r2SCAN+U run on PuIn2CsI6 [P1, No. 1] finished: volume = 51 Å³/atom